tetragonal Sr2Ag5Zn2 (space group P4/mmm) by DFT (r2SCAN) => resistivity times mean free path along worst axis 17.3 ×10⁻¹⁶ Ω m²
rhombohedral BaPd6Al12 (space group R-3m) by DFT (r2SCAN) => resistivity times mean free path along worst axis 52.2 ×10⁻¹⁶ Ω m²
rhombohedral MgPd4Ga3 (space group R3) by DFT (r2SCAN) => resistivity times mean free path along worst axis 12.7 ×10⁻¹⁶ Ω m²
tetragonal CoPtCu (space group P4/nmm) by DFT (r2SCAN) => resistivity times mean free path along worst axis 13.0 ×10⁻¹⁶ Ω m², spin polarisation of current 45 %
tetragonal Y8Sn5Bi (space group I-4) by DFT (r2SCAN) => resistivity times mean free path along worst axis 55.8 ×10⁻¹⁶ Ω m², spin polarisation of current 81 %
hexagonal Ca2Pd7Al12 (space group P-6) by DFT (r2SCAN) => resistivity times mean free path along worst axis 34.2 ×10⁻¹⁶ Ω m²
tetragonal Rh2TaSi (space group I4/mmm) by DFT (r2SCAN) => resistivity times mean free path along worst axis 13.9 ×10⁻¹⁶ Ω m²
rhombohedral LaIrPd2Al4 (space group R-3m) by DFT (r2SCAN) => resistivity times mean free path along worst axis 26.2 ×10⁻¹⁶ Ω m²
monoclinic V2CoPt2 (space group C2/m) by DFT (r2SCAN) => resistivity times mean free path along worst axis 22.0 ×10⁻¹⁶ Ω m²
hexagonal Na9Sn4 (space group P6_3/mmc) by DFT (r2SCAN) => resistivity times mean free path along worst axis 108 ×10⁻¹⁶ Ω m²
monoclinic NiPtP (space group P2_1/m) by DFT (r2SCAN) => resistivity times mean free path along worst axis 13.6 ×10⁻¹⁶ Ω m²
tetragonal La2TiRh4Ge3 (space group P-4m2) by DFT (r2SCAN) => resistivity times mean free path along worst axis 54.3 ×10⁻¹⁶ Ω m²